First-principles data

[RPBE//rev-vdW-DF2] MoF₆* → MoF₅* + F* on Mo(110) with 10.7 × 10¹⁴ F atoms/cm² present beforehand, cell cross-section 1.12 nm^2 (remark: the layer rearranges into a higher form than its reference, and a lower one may exist; the layer has a lower arrangement that the search missed; DFT didn't follow the whole path): activation barrier from the adsorbed reactant = 0.46 eV
[RPBE//rev-vdW-DF2] CH₃CH₂C(O)CHCCHCHCH* → CH₃CHC(O)CHCCHCHCH* + H* on Ru(0001): activation barrier from the adsorbed reactant = 0.38 eV